{"compound": "Rb4K4I7Br", "space_group": "P-43m, No. 215", "method": "DFT (r2SCAN)", "electronic permittivity by r2SCAN": 3.07}
{"compound": "LiSi5BO12", "space_group": "P1, No. 1", "method": "DFT (r2SCAN)", "electronic permittivity by r2SCAN": 1.80}
{"compound": "Na2BaMg(PO4)2", "space_group": "P-3m1, No. 164", "method": "DFT (r2SCAN)", "electronic permittivity by r2SCAN": 2.68}
{"compound": "lithium copper oxide LiCuO2", "space_group": "C2/m, No. 12", "method": "DFT (r2SCAN)", "electronic permittivity by r2SCAN": 6.62}
{"compound": "Cs2(IO3)I", "space_group": "R3m, No. 160", "method": "DFT (r2SCAN)", "electronic permittivity by r2SCAN": 3.04}
{"compound": "sodium lithium tungsten oxide NaLiWO4", "space_group": "P4122, No. 91", "method": "DFT (r2SCAN)", "electronic permittivity by r2SCAN": 2.93}
{"compound": "cesium scandium tungsten oxide CsScW2O8", "space_group": "P-3m1, No. 164", "method": "DFT (r2SCAN)", "electronic permittivity by r2SCAN": 2.84}
{"compound": "pyrochlore LHO", "method": "DFT (r2SCAN)", "electronic permittivity by r2SCAN": 4.31}